Simulation summary

* CF2O(ads) → CF2(ads) + O(ads) on the Ir(100) surface: rev-vdW-DF2 dTS(O-C), breaking bond 1.98 Å, TS imaginary mode frequency with a frozen slab (absolute value) 402 1/cm, Bader charge on the adsorbate in the transition state (net) -0.77 e, ΔE_ZPE‡ for the forward reaction -0.04 eV